DFT results

H2 adsorbed on a full inhibitor layer of octylphosphonic acid (bound by OctPO3H2 + OH* → PC8H18O3* + H2O; 4.1 per nm²) on a-SiO2 (4.1 OH/nm²) (1.45 nm² slab cell, gas phase at 10 Pa) was studied in transition-state theory on rev-vdW-DF2//r²SCAN+rVV10 (remark: r2SCAN+rVV10 missed its lab check on layers' densities and losses; one patch of a glass that a learned potential made; the reference surface relaxed to a lower form; the slab has a lower form), where its log10 θ_eq of the intact molecule at 250 °C, neglecting reactions equals -8.6. Within r²SCAN+rVV10, RuO4 adsorbed on a full inhibitor layer of octylphosphonic acid (bound by OctPO3H2 → PC8H18O3* + ½ H2; 5.7 per nm²), less one molecule per cell, on pristine Ru(0001) (1.57 nm² of surface per supercell) (remark: the adsorbed precursor is ionized, so this holds only at about one per cell; the reference layer relaxed to a lower form) is found to have a shortest distance from the molecule's O to an inhibitor's H of 2.30 Å, a height of the precursor Ru atom above the topmost heavy atom of the undisturbed layer of -2.1 Å and a net charge of the adsorbed molecule by Bader charge analysis of -0.54 e. Within transition-state theory on rev-vdW-DF2//r²SCAN+rVV10, tetrakis(dimethylamido)hafnium adsorbed on a full inhibitor layer of imidazole (bound by imidazole → C3H3N2* + ½ H2; 6.1 per nm²) on pristine W(110) (1.48 nm² slab cell, gas phase at 10 Pa) (remark: not checked against measurements; with estimated vibrations) is found to have a log10 θ_eq of the intact molecule at 250 °C, neglecting reactions of -10.5. The reaction [C6H6N]* + ZrCl4 → Cl* + [C6H6N]ZrCl3 at a full inhibitor layer of aniline (bound by aniline + OH* → C6H6N* + H2O; 4.2 per nm²) on a-HfO2 (6.7 OH/nm²) (1.19 nm² of surface per supercell) was studied in rev-vdW-DF2//r²SCAN+rVV10 (remark: not checked against measurements; one patch of a glass that a learned potential made), where its TS energy relative to separated reactants equals 0.79 eV, its reaction barrier from the adsorbed state equals 1.27 eV, its reaction energy to the adsorbed products, relative to the separated reactants equals -0.74 eV and its reaction energy from the separated reactants to the separated products equals 0.04 eV. The reaction C2H6ClSi* → CH3* + CH3ClSi* at a full inhibitor layer of dichlorodimethylsilane (bound by SiMe2Cl2 → SiC2H6Cl* + Cl*; 1.7 per nm²) on clean TiN (100) facet (1.78 nm² of surface per supercell) was studied in r²SCAN+rVV10, where its Si–C separation at the saddle point for the bond that breaks equals 2.53 Å, its lower bound on the magnitude of the imaginary vibrational frequency at the transition state equals 278 cm^-1 and its ΔZPE‡ equals -0.06 eV. The reaction Ru(C6H6)(chd) → C12H13Ru* + H* (by C-H scission; Ru(C6H6)(chd) = (benzene)(1,3-cyclohexadiene)ruthenium) on pristine Cu(111) (0.88 nm² of surface per supercell) was studied in RPBE//r²SCAN+rVV10 (remark: not checked against measurements), where its reaction energy from the separated reactants to the adsorbed products, with the surface annealed equals 1.37 eV.